Calculations on YZnSn (P63/mmc) with DFT (LDA) (remark: doubtful: it includes the strain energy of another functional's geometry) yield a formation energy from the elements of -0.65 eV/atom.